First-principles data

ZrSiO4 in I41/amd, interstitial H next to interstitial H, charge -1, spin 1/2, about C1 symmetry | r2SCAN on HSE06 geometries (remark: this charge is never the stable one) | total hydrogen spin population: 0.10 electrons | total oxygen spin population: 0.16 electrons | total silicon spin population: 0.02 electrons | total zirconium spin population: 0.72 electrons